[r2SCAN] Hg4OF6 (space group P63mc): rms atomic displacement of mercury per Cartesian direction at 0 K = 0.038 Å, rms atomic displacement of oxygen per Cartesian direction at 0 K = 0.055 Å, rms atomic displacement of fluorine per Cartesian direction at 0 K = 0.072 Å
[r2SCAN] Zn2OS (space group I-42d): rms atomic displacement of zinc per Cartesian direction at 0 K = 0.045 Å, rms atomic displacement of oxygen per Cartesian direction at 0 K = 0.054 Å, rms atomic displacement of sulfur per Cartesian direction at 0 K = 0.048 Å
[r2SCAN] Sr2Sb2O7 (space group Imma): rms atomic displacement of strontium per Cartesian direction at 0 K = 0.041 Å, rms atomic displacement of antimony per Cartesian direction at 0 K = 0.028 Å, rms atomic displacement of oxygen per Cartesian direction at 0 K = 0.055 Å
[r2SCAN] AlGaCo2 (space group Fm-3m): rms atomic displacement of cobalt per Cartesian direction at 0 K = 0.038 Å, rms atomic displacement of gallium per Cartesian direction at 0 K = 0.037 Å, rms atomic displacement of aluminum per Cartesian direction at 0 K = 0.046 Å
[r2SCAN] YCa3As3 (space group P213): rms atomic displacement of calcium per Cartesian direction at 0 K = 0.052 Å, rms atomic displacement of yttrium per Cartesian direction at 0 K = 0.042 Å, rms atomic displacement of arsenic per Cartesian direction at 0 K = 0.043 Å
[r2SCAN] SmO2H2Cl (space group Pnma): rms atomic displacement of samarium per Cartesian direction at 0 K = 0.034 Å, rms atomic displacement of oxygen per Cartesian direction at 0 K = 0.059 Å, rms atomic displacement of hydrogen per Cartesian direction at 0 K = 0.140 Å, rms atomic displacement of chlorine per Cartesian direction at 0 K = 0.059 Å
[r2SCAN] Na3NiH5 (space group Cmcm): rms atomic displacement of sodium per Cartesian direction at 0 K = 0.073 Å, rms atomic displacement of nickel per Cartesian direction at 0 K = 0.048 Å, rms atomic displacement of hydrogen per Cartesian direction at 0 K = 0.171 Å
[r2SCAN] Ga2Ba4O7 (space group P21/c): rms atomic displacement of barium per Cartesian direction at 0 K = 0.040 Å, rms atomic displacement of gallium per Cartesian direction at 0 K = 0.038 Å, rms atomic displacement of oxygen per Cartesian direction at 0 K = 0.068 Å
[r2SCAN] TbNi2Ge2 (space group I4/mmm): rms atomic displacement of terbium per Cartesian direction at 0 K = 0.034 Å, rms atomic displacement of nickel per Cartesian direction at 0 K = 0.046 Å, rms atomic displacement of germanium per Cartesian direction at 0 K = 0.040 Å
[r2SCAN] lutetium orthoaluminate perovskite: rms atomic displacement of lutetium per Cartesian direction at 0 K = 0.029 Å, rms atomic displacement of aluminum per Cartesian direction at 0 K = 0.041 Å, rms atomic displacement of oxygen per Cartesian direction at 0 K = 0.050 Å
[r2SCAN+U] CoKO2 (space group P4/nmm): rms atomic displacement of potassium per Cartesian direction at 0 K = 0.058 Å, rms atomic displacement of cobalt per Cartesian direction at 0 K = 0.040 Å, rms atomic displacement of oxygen per Cartesian direction at 0 K = 0.060 Å
[r2SCAN+U] NbFeMg2O6 (space group R3): rms atomic displacement of magnesium per Cartesian direction at 0 K = 0.050 Å, rms atomic displacement of iron per Cartesian direction at 0 K = 0.039 Å, rms atomic displacement of niobium per Cartesian direction at 0 K = 0.032 Å, rms atomic displacement of oxygen per Cartesian direction at 0 K = 0.053 Å